Crystal  Symmetry  System  Theory  Remark  Result
MnNi3Se4  No. 215  As_Se, 1 out of 16  optB86b-vdW  doubtful: the average over energy may be far from the value at the Fermi level itself, and can even change the other way  density of states within about 0.4 eV of the Fermi level 0.670 states/eV per atom
Ba2Rh3PdSb4  No. 21  As_Sb (site 2 of 3), 1 out of 12  HSE06  -  density of states within about 0.4 eV of the Fermi level 0.443 states/eV per atom
Mg3Gd  Fm-3m  Y substituting for Gd, 1 in 8  PBEsol  not the ground state  density of states within about 0.4 eV of the Fermi level 1.282 states/eV per atom; spin polarisation near the Fermi level -61.79 %; net spin moment of the cell 50.08 μB; largest spin moment on one atom 7.092 μB
PtNi2Cu3Al6  No. 42  Au_Cu (next to 8 Al, 4 Cu and 2 Ni), 1 out of 6  r2SCAN  -  density of states within about 0.4 eV of the Fermi level 0.231 states/eV per atom
Mg2Ag5Cu  No. 55  neutral Mg_i, supercell size: 32 atoms  PBEsol  -  density of states within about 0.4 eV of the Fermi level 0.273 states/eV per atom
NiAl2  No. 139  Si_Al (10-fold site), 1 out of 20  LDA  -  density of states within about 0.4 eV of the Fermi level 0.377 states/eV per atom
YScAsTe  Cm  -  HSE06  -  density of states within about 0.4 eV of the Fermi level 0.353 states/eV per atom; energy of mixing from Sc2AsTe and Y2AsTe in the R-3m structure 16.15 meV/atom
PdNiGa  No. 129  Ge_Ga, 1 out of 8  BEEF-vdW  -  density of states within about 0.4 eV of the Fermi level 0.649 states/eV per atom
Sr3Ta2TiO9  P-3m1  neutral Ti-on-Sr antisite (site 2 of 2), 45-atom cell  r2SCAN  -  density of states within about 0.4 eV of the Fermi level 0.265 states/eV per atom
Mg6Ir  No. 63  neutral C_i, supercell size: 42 atoms  r²SCAN+D3(BJ)+SOC  -  density of states within about 0.4 eV of the Fermi level 0.403 states/eV per atom
MgRh3Zn2O8  No. 166  neutral Mg_Rh, supercell size: 28 atoms  optB88-vdW  -  density of states within about 0.4 eV of the Fermi level 0.614 states/eV per atom
TiSbP3  No. 6  -  r2SCAN  -  density of states within about 0.4 eV of the Fermi level 0.467 states/eV per atom; shear modulus (Hill average) 30.08 GPa; Young's modulus (Hill average) 81.19 GPa; highest zone-centre vibration of the computed cell 354.6 cm⁻¹; Poisson's ratio (Hill average) 0.349; longitudinal speed of sound in a polycrystal 5.307 km/s